Q: What does BEEF-vdW on rescaled rev-vdW-DF2 geometries give for interstitial sulfur just below the Ni/Si-terminated (010) surface of NiSi (lattice parameters ordered b < a < c, 1.7 atoms nm⁻² S, minimum-energy site at most 2.15 Å deep) (remark: the same calculation in rev-vdW-DF2 missed its lab check on pure metals; metastable, as a structure with a displaced host atom lies over 1 eV lower)?
A: The absorption energy (S taken from gaseous H2S minus H2, negative if exothermic) is 2.39 eV and the energy relative to S on the surface is 4.16 eV.

Q: What does r2SCAN+rVV10 on rescaled rev-vdW-DF2 geometries give for atomic boron occupying a subsurface interstice of the stepped Ru(101̄5) facet (1.0 B nm⁻², minimum-energy subsurface site no deeper than 2.15 Å) (remark: the same calculation in rev-vdW-DF2 missed its lab check on pure metals)?
A: The absorption energy (B taken from gaseous BH3 minus 3/2 H2, negative if exothermic) is -0.90 eV and the energy relative to B on the surface is 1.05 eV.